Simulation summary

*Ru(OH)F4 + *H → *RuF4 + *H2O on Ru(0001); rev-vdW-DF2 (remark: the saddle is only one stage's, and another may be higher; DFT didn't follow the whole path); Ru-O distance in the transition state (breaking bond): 2.05 Å; O-H distance in the transition state (forming bond): 1.28 Å; magnitude of the transition state's imaginary frequency (rigid slab): 1268 cm-1; net Bader charge on the adsorbate in the transition state: -1.19 e; zero-point correction to the forward barrier: -0.10 eV